DFT results

Na5InS4 [P2_1/m], (001) surface, film thickness 15.6 Å
functional: r2SCAN+D3(BJ)
surface energy σ: 0.5 J/m2

Tm2Ni2Al [Immm], (010) surface, film thickness 5.3 Å
functional: PET-OMat-S (machine-learned potential)
surface energy σ: 1.4 J/m2